Calculated properties

We ran WC on Mg2LiPd (space group Fm-3m) (on the lattice of Mg2PtPd) and found that its density of states within about 0.2 eV of the Fermi energy is 0.383 states/eV per atom and its Fermi-surface average of v_F is 8.462 10⁵ m/s.